SCAN+rVV10 gives Al3In3NP5 in P3m1 a ΔH_f of -0.41 eV/atom.

HSE06+D3(BJ) predicts that an atomically thin sheet of Ga6Te4SeS in Cm (1-layer slab) (remark: doubtful: it includes the strain energy of another functional's geometry) has a ΔH_f of -0.38 eV/atom.

PBEsol predicts that Mo4NbTi in Cmmm has a ΔH_f of -0.15 eV/atom.

HSE06 predicts that Ni4Fe5Mn in Pmmm (remark: doubtful) has a ΔH_f of -0.10 eV/atom.

r2SCAN predicts that In4BNP4 in Cm (remark: doubtful: it includes the strain energy of another functional's geometry) has a ΔH_f of -0.15 eV/atom.

MACE-MPA-0 (machine-learned potential) gives Ti6V6CrCu2 in Fmmm a ΔH_f of 0.00 eV/atom.

LDA gives LiBaSr3B3N6 in R-3m (remark: doubtful: it includes the strain energy of another functional's geometry) a ΔH_f of -1.49 eV/atom.

PET-MAD-S 1.6 (machine-learned potential) gives Pd6MgLiSr6 in C2/m a ΔH_f of -0.59 eV/atom.

r2SCAN+rVV10 predicts that Hf6Co4Cu5Au in Amm2 (remark: doubtful: it includes the strain energy of another functional's geometry) has a ΔH_f of -0.22 eV/atom.

r2SCAN+rVV10 gives Bi2ZnO4 in C2/m a ΔH_f of -1.38 eV/atom.

PBEsol predicts that Na2RbAsCl6 in R-3 has a ΔH_f of -1.45 eV/atom.

PBEsol predicts that YNa2KCl6 in R-3 has a ΔH_f of -2.08 eV/atom.

optB88-vdW gives L21 Ru2TiSi (remark: doubtful: it includes the strain energy of another functional's geometry) a ΔH_f of -0.80 eV/atom.

vdW-DF2 predicts that MnCrVTi in P4mm (remark: doubtful: it includes the strain energy of another functional's geometry) has a ΔH_f of -0.07 eV/atom.

PBEsol gives GaAgSc in Immm a ΔH_f of -0.46 eV/atom.

PBEsol predicts that CoLaBN in P4/nmm has a ΔH_f of -1.01 eV/atom.